Simulation summary

Formula	Symmetry	Case	Theory	Remark	Result	experimental value
Mo₂AsP	Pmn2₁	-	r2SCAN	-	density of states within about 0.2 eV of the Fermi energy 0.505 states/eV per atom	-
rocksalt sodium chloride	-	neutral Cl monovacancy, 32-atom cell, Na-rich	PBEsol	-	defect formation enthalpy ΔH_f 0.76 eV	-
RhCo	-	(001) film, about 8 Å thick ({10-11} on the underlying hexagonal axes)	PBE	-	WF 4.77 eV	-
Cd₂SnGeO₆	R3	Bi substituting for Ge, 1 in 4	MS2	doubtful	total spin magnetic moment of the cell 0.481 Bohr magnetons; maximum local spin moment 0.065 Bohr magnetons	-
Ta₂Ga₃Ag₃	P4̄m2	-	PBE	-	theoretical band-gap energy 0.00 eV	-
CoWP	Pnma	-	r2SCAN+rVV10	-	density of states within about 0.4 eV of the Fermi energy 0.588 states/eV per atom	-
B12P6As3BiSb2	Pm	-	PET-OMAD-S (machine-learned potential)	-	heat of formation -0.01 eV atom⁻¹	-
CdO	F-43m	(110) surface, 7.3 Å film	r2SCAN+D4	doubtful: it includes the strain energy of another functional's geometry	surface energy σ 0.98 J m-2	CdO (Fm-3m): mean surface energy = 0.5 J/m² (rough surface enthalpy from heat of dissolution of powder, heat of solution calorimetry)